DFT results

| Formula | Case | Functional | Result |
|---|---|---|---|
| gaseous Ge(OtBu)4 | - | PBE0-D3(BJ) | Ge-O distance (centre to ligand) 1.751 Å; intrinsic atomic orbital charge on the central Ge 1.60 e; Bader charge on the central Ge 2.50 e |
| the third transition state in the aqueous cleavage of the Ge-O bond of Ge(OH)F2-OGe(OH)3 (a cluster model of GeO2) by HF | 3 further explicit waters, etchant at 1 mol/L, associative path; at this point: H transfer | B3LYP-D4/C-PCM | Ge-O distance (bond to the leaving group) 1.946 Å; magnitude of the imaginary frequency 282 cm-1 |
| second intermediate in the aqueous cleavage of the Ge-O bond of Ge(GeH3)3-OH (a cluster model of germanium) by HF2⁻ | 3 further explicit waters, etchant at 1 mol/L, associative path; at this point: adduct | B3LYP-D4/C-PCM | Ge-O distance (bond to the leaving group) 1.970 Å; Ge-F distance (new bond) 2.372 Å; angle between the new bond and the bond to the leaving group 178 degrees |
| first transition state in the aqueous cleavage of the Ge-O bond of Ge(OH)3-OSi(OH)3 (a cluster model of SiGe's oxide) by OH⁻ | 3 further explicit waters, etchant at 1 mol/L, associative path; at this point: Ge-O forms and H transfer | B3LYP-D4/C-PCM | Ge-O distance (bond to the leaving group) 1.807 Å; magnitude of the imaginary frequency 658 cm-1; Ge-O distance (forming bond) 2.072 Å; angle between the forming bond and the bond to the leaving group 87 degrees |
| second intermediate in the aqueous cleavage of the Ge-O bond of GeCl(OH)2-OGeH3 (a cluster model of GeO2) by HF with H3O⁺ | 3 further explicit waters, etchant at 1 mol/L, its parts already together, associative path; at this point: adduct | B3LYP-D4/C-PCM | Ge-O distance (bond to the leaving group) 1.954 Å; Ge-F distance (new bond) 1.833 Å; angle between the new bond and the bond to the leaving group 176 degrees |
| fifth intermediate in the aqueous cleavage of the Ge-O bond of GeCl3-OGeH3 (a cluster model of GeO2) by H2O2 (keeping its O-O bond) | 3 further explicit waters, etchant at 1 mol/L, associative path; at this point: adduct | B3LYP-D4/C-PCM | Ge-O distance (bond to the leaving group) 2.032 Å |
| TS3 structure on the Ge–O cleavage pathway of GeCl3-OGeH3 (a molecular model of GeO2) reacting with H3PO4 in water | 3 further explicit waters, etchant at 1 mol/L, associative path; at this point: Ge-O breaks | B3LYP-D4/C-PCM | Ge-O distance (bond to the leaving group) 2.689 Å; magnitude of the imaginary frequency 59 cm-1 |
| the first intermediate in the aqueous cleavage of the Ge-O bond of GeCl2(OH)-OGeH3 (a cluster model of GeO2) by HCl | 3 further explicit waters, etchant at 1 mol/L, its parts already together, associative path; at this point: adduct | B3LYP-D4/C-PCM | Ge-O distance (bond to the leaving group) 1.789 Å |